Calculated properties

Al4PSb3 in No. 121 was studied in DFT-HSE06, where its cell volume per atom equals 26.8 A^3/atom.
Within OFR2, NiFe2Mn in No. 139 (remark: doubtful) is found to have an average DOS within approximately ±0.2 eV of the Fermi level of 0.840 states/eV per atom, a ⟨v_F⟩ of 2.772 10⁵ m/s, a DOS spin polarization near E_F of -37.38 % and a maximum local spin moment of 2.653 Bohr magnetons.
Within SCAN, AuScO2 in No. 166 is found to have a cell volume per atom of 13.8 A^3/atom.
Within DFT (LDA), GaGeP in No. 156 is found to have a calculated direct gap E_g,dir of 0.781 eV.
Within mTASK, ScCd2NaSe3S in No. 8 is found to have an electron band mass of 0.45 m0.
Within DFT (LDA), germanium arsenide in No. 107 is found to have a product of resistivity and electron mean free path in the ab plane of 7.752 10⁻¹⁶ Ω m² and a c-axis resistivity–mean free path product of 48.24 10⁻¹⁶ Ω m².
Within B3PW91, Al2GaAs3 in No. 44 (P = 3 GPa) is found to have a calculated direct gap E_g,dir of 2.873 eV.
Within DFT-HSE06, HgRb2Se in No. 225 is found to have a formation energy from the elements of -0.81 eV per atom.
Within PET-OMat-S (machine-learned potential), ZnMoB4 in No. 71 is found to have a lowest optical-branch frequency at the BZ center (negative for an imaginary mode) of 61.97 cm⁻¹.
Ta3W in No. 71 was studied in EAM (force field), where its cell volume per atom equals 17.3 A^3/atom.
Within PBEsol+U, CoB2O4 in C2/c (remark: not the ground state) is found to have a maximum local spin moment of 2.749 Bohr magnetons.
CuAu2Pt3 in No. 164 (uniaxially strained by -1.5% along [1-100], zero transverse strain) was studied in DFT-PBEsol (remark: without LO-TO splitting), where its highest phonon wavenumber at q = 0 (without LO–TO splitting) equals 252 cm⁻¹.
yttrium scandate in No. 161 was studied in SOGGA (remark: doubtful: it includes the strain energy of another functional's geometry), where its formation energy from the elements equals -3.57 eV per atom.
Within MACE-MPA-0 (machine-learned potential), NaLiTeO4 in I-4 (remark: doubtful: it relaxed to a cell whose proportions differ from the given one's by over 8%; without LO-TO splitting) is found to have a highest phonon wavenumber at q = 0 (without LO–TO splitting) of 736 cm⁻¹.
ReTi2 in No. 164 was studied in OFR2, where its cell volume per atom equals 15.4 A^3/atom.
AlInN2 in No. 25 was studied in DFT (LDA), where its cell volume per atom equals 12.4 A^3/atom.
wurtzite gallium arsenide (strained +6.75% in shear between [0001] and [11-20]) was studied in MS-B86bl, where its ΔE vs. the undeformed cell equals 12.79 meV per atom and its shear stress equals 2.213 GPa.
CaMg2CdO4 in Cmmm was studied in DFT-PBEsol, where its electron band mass equals 0.29 m0.
K2SeSO5 in No. 1 was studied in MACE-MPA-0 (machine-learned potential), where its formation energy from the elements equals -1.56 eV per atom.
V2Se in No. 129 was studied in r2SCAN+D3(BJ), where its cell volume per atom equals 15.4 A^3/atom.
AgP3O6 in No. 10 was studied in DFT-PBEsol, where its formation energy from the elements equals -1.03 eV per atom.
cadmium germanium phosphide chalcopyrite (ε_[001] = -0.5%, uniaxial) was studied in DFT-PBEsol (remark: without LO-TO splitting), where its highest phonon wavenumber at q = 0 (without LO–TO splitting) equals 379 cm⁻¹.
LaPtIn3 in I4mm (-1% biaxial strain in the (001) plane) was studied in r2SCAN+D3(BJ)-ATM+SOC, where its calculated band gap equals 0.00 eV.
SrKP in No. 166 was studied in DFT-PBEsol, where its cell volume per atom equals 33.4 A^3/atom.
Within DFT-r2SCAN, Cu2SrSiSSe3 in No. 1 is found to have a cell volume per atom of 22.7 A^3/atom.
GaBNP in No. 26 was studied in DFT-r2SCAN, where its length of lattice vector a equals 3.231 Å, its lattice parameter b equals 5.682 Å, its c equals 5.146 Å, its mass density equals 4.413 g/cm³ and its average distance from each atom to its closest neighbor equals 1.797 Å.
GaZr2C MAX phase was studied in WC, where its average DOS within approximately ±0.2 eV of the Fermi level equals 0.359 states/eV per atom and its relative total energy (R3m phase taken as zero) equals -26.08 meV per atom.
Within DFT-HSE06, GaCuIrTi in No. 216 (remark: doubtful: it includes the strain energy of another functional's geometry) is found to have a formation energy from the elements of -0.62 eV per atom.
Within SevenNet-0 (machine-learned potential), Sn4Al4Sc3Y in No. 8 is found to have a formation energy from the elements of -0.49 eV per atom.
Zn3CdMgSe5 in No. 160 was studied in DFT-PBEsol, where its lowest optical-branch frequency at the BZ center (negative for an imaginary mode) equals 28.00 cm⁻¹.
TiMo5Sb2 in P-4m2 was studied in DFT-PBEsol, where its average DOS within approximately ±0.2 eV of the Fermi level equals 0.556 states/eV per atom, its shear modulus (VRH average) equals 108.0 GPa, its Hill-averaged Young's modulus equals 279.2 GPa, its elastic stiffness constant C11 equals 403.0 GPa, its elastic stiffness constant C12 equals 133.3 GPa and its elastic stiffness constant C13 equals 137.8 GPa.
AuBaSeF in No. 129 was studied in PET-MAD-S 1.6 (machine-learned potential), where its cell volume per atom equals 22.4 A^3/atom.